Computed values

When monoclinic Tl₄AgGaTe₄ (C2, no. 5) is calculated with r²SCAN, the magnetic moment is 0.00 μB/atom.